Calculated properties

CeRuSn(010) surface (C2/m), film thickness 7.1 Å / HSE06 (remark: doubtful: it includes the strain energy of another functional's geometry) / surface energy 1.2 J/m2
InAu₃Sn₃(10-11) surface (R-3), film thickness 13.1 Å / r2SCAN / surface energy 0.4 J/m2
AgIn₈ (I4/mmm) / PBEsol / volume 24 Å³/atom
Cd₄Zn₄Se₇Te (P3m1), Sb dopant on a Se site (SbSe) (site 7 of 7), doped with 4.76% antimony / HSE06 / computed widest gap near the Fermi level 0.725 eV / computed gap between filled and empty levels 0.000 eV / largest spin moment on one atom 0.151 μB
MgGa2Se2Te2 (C2), Li substituting for Mg, 1 in 5 / LDA (remark: doubtful) / net spin moment of the cell 0.001 μB / largest spin moment on one atom 0.000 μB
Ba₆Pd₂Zn(11-20) surface (P-31m), film thickness 3.9 Å / HSE06 / work function 2.3 eV
V₆RuPd (Pm-3), neutral vacant Ru site (Va_Ru), 32-atom supercell / r2SCAN / density of states within about 0.4 eV of the Fermi level 1.062 states/eV per atom
Ag₃Al₄ (R3), neutral Ag antisite on the Al site (AgAl) (site 1 of 2), Al-rich limit, 28-atom supercell / PBEsol / formation energy 0.0 eV
RhCoRu₂Ni₂ (Cm) / SOGGA (remark: doubtful: it includes the strain energy of another functional's geometry) / energy of mixing from RhCo3Ni2 and RhRu3Ni2 in the Amm2 structure 33.41 meV/atom
Fr₂MgF₄(100) surface (I4/mmm), film thickness 4.2 Å / PBEsol / electron affinity 1.2 eV
KNbO₃ (Amm2), Ba dopant on a K site (BaK), 1-in-6 replacement / r2SCAN / lattice constant a 4.014 Å / lattice constant b 5.675 Å / lattice constant c 5.681 Å / mean distance from the doped site to its 12 nearest neighbours 2.820 Å / change in volume per atom -0.572 %
Al₂PAs(100) surface (Pca2₁), film thickness 6.8 Å / r2SCAN / electron affinity 3.8 eV
RuRh, thin film exposing the (10-11) face, t_film ≈ 9 Å, surface ∥ parent {20-21}_hex, Ni replacing the outermost Rh / HSE06 / computed band gap 0.0 eV
In₅Ga₂P₆As (P1), neutral vacant In site (VIn) (site 2 of 5), 28-atom cell, chemical potentials of the pure elements / MACE-MPA-0 (machine-learned potential) / formation energy 2.8 eV
Cr₄SnS₈(110) surface (F-43m), film thickness 10.6 Å / HSE12s / net magnetic moment 0.8 μB/atom
Ba₁₂Al₂Zn (I4/m) / PET-OMAD-S (machine-learned potential) / elastic constant C44 10.21 GPa / highest zone-centre vibration of the computed cell 172.7 cm⁻¹ / energy of mixing from Ba4Al and Ba4Zn in the I4/m structure 0.378 meV/atom / Poisson's ratio (Hill average) 0.196 / longitudinal speed of sound in a polycrystal 2.153 km/s / transverse speed of sound in a polycrystal 1.324 km/s
Sc₂MnFeCGe₂(010) surface (Cm), film thickness 3.7 Å / LDA (remark: doubtful: it includes the strain energy of another functional's geometry) / surface energy 2.3 J/m2
BiAsSe(110) surface (Pnma), film thickness 5.2 Å / r²SCAN+D3(BJ)-ATM+SOC / electron affinity 3.6 eV
TiTa₂(110) surface (I4/mmm), film thickness 13.9 Å / PBEsol / density of states within about 0.2 eV of the Fermi level 1.577 states/eV per atom
Ba₂Cu₄SnSb₃ (P-4m2), neutral vacant Ba site (VBa), 30-atom supercell / HSE06 / density of states within about 0.4 eV of the Fermi level 0.328 states/eV per atom
SrNiGe₂(100) surface (Cmmm), film thickness 8.3 Å / HSE06 / computed band gap 0.0 eV
TiTa₂Ge₆(001) surface (C222), film thickness 13.5 Å / r2SCAN / work function 4.3 eV
YScPd (Pnma), Au dopant on a Pd site (AuPd), 1-in-8 replacement / r²SCAN+rVV10 (remark: doubtful: it includes the strain energy of another functional's geometry) / substitution energy -0.2 eV
In2Ga2STe3 (R3m) / HSEsol / density of states within about 0.4 eV of the Fermi level 0.314 states/eV per atom